DFT results

formula, symmetry, system, theory, remark, result
α-Al2O3, R-3c, "Hf on Al's site next to a vacancy of O, charge -2, spin 1/2, about C1 symmetry, nucleus: O with 4 Al at 1.88 to 1.93 Å, 3.38 Å from the atom with the most spin", PBEsol on HSE06 geometries, "the sign means little, as η is near 1", ¹⁷O quadrupolar coupling constant CQ 1.97 MHz
monoclinic hafnium oxide, -, "interstitial iridium (Irᵢ), charge 0, spin 1/2, about C1 symmetry, nucleus: O with 4 Hf at 2.06 to 2.38 Å, 2.54 Å from the atom with the most spin", r2SCAN on HSE06 geometries, this charge is never the stable one, ¹⁷O quadrupolar coupling constant CQ -1.05 MHz; spin density integrated over the atom's Voronoi cell 0.015 electrons
ordered Hf₀.₅Zr₀.₅O₂, Pc, "yttrium-vacancy pair (YHf–VO), polar orthorhombic phase, Hf and Zr in alternate (001) planes, charge 0, spin 1/2, on the O site with 2 Hf and 1 Zr at a mean 2.11 Å, about C1 symmetry, nucleus: O with 1 Hf at 2.00 Å, 1 Zr at 2.12 Å and 1 Y at 2.24 Å, 3.17 Å from the atom with the most spin", r2SCAN on HSE06 geometries, -, ¹⁷O quadrupolar coupling constant CQ -1.19 MHz; spin density integrated over the atom's Voronoi cell 0.030 electrons